Within PBEsol, NaN$_{3}$ (space group I4/mcm, No. 140) is found to have an optical dielectric constant of 2.85, a wavenumber of the lowest optical phonon at the Γ point of 115 cm^-1, a maximum phonon frequency ω$_{max}$ at Γ (with NAC) of 2178 cm^-1 and a Pekar factor 1/ε$_{∞}$ − 1/ε_0 of 0.223. When NaN3 (R-3m) is measured, the electronic permittivity is 2.2.